Calculated properties

Crystal, Symmetry, System, Theory, Result
3C-silicon carbide, -, uniaxial strain ε = +1.2% along [001], GFN1-xTB (tight binding), strain-induced change in total energy 1.243 meV per atom; uniaxial stress σ (positive in tension) 2.957 GPa
YScN2, C2/m, "+3% biaxial strain in the (001) plane, other dimensions held", PET-MAD-S 1.6+D3(BJ) (machine-learned potential), strain-induced change in total energy 28.04 meV per atom; direction-averaged in-plane stress σip (positive for tension) 10.77 GPa
IGZO, R3m, [0001]–[1-100] shear strain: +1.12%, GGA-PBEsol, strain-induced change in total energy 0.284 meV per atom; shear component of the stress tensor 0.680 GPa
vacancy-ordered double perovskite cesium hexachlorostannate(IV), -, uniaxial strain ε = +1.6% along [001], GGA-PBEsol, strain-induced change in total energy 0.227 meV per atom; uniaxial stress σ (positive in tension) 0.196 GPa